Calculated properties

With r2SCAN+rVV10, we obtain for GaN(0001) with 75% of the surface Ga atoms terminated by OH and 25% by H2O, after adsorption of 7.6 HF/nm² (1.05 nm² cell) (remark: a rebuilt layer, which a real surface needn't reach; from a provisional projection; the polar slab has an unscreened field; the starting surface has a lower form) a mean ICOHP of the intact back bonds to Ga before the modification (lifted surface N bonded to 2 H of the added atoms) of -5.64 eV and a mean ICOHP of the intact back bonds to Ga after the modification (lifted surface N bonded to 2 H of the added atoms) of -4.67 eV.